Simulation summary

## Hf₅ZrAuSn (No. 25)
r²SCAN results
average distance between Hf and its 14 nearest neighbours: 3.202 Å

## Hf₂TiV₆Mn₃ (No. 71)
r²SCAN results
average distance between Hf and its 14 nearest neighbours: 2.830 Å